First-principles data

[PBE0@PBE] K3NbO8 (I-42m): calculated bandgap = 5.89 eV
[LDA] Sn2Si3C4Ge (P3m1), (0001) plane strained biaxially by -0.75%: density of states within about 0.2 eV of the Fermi energy = 0.151 states/eV per atom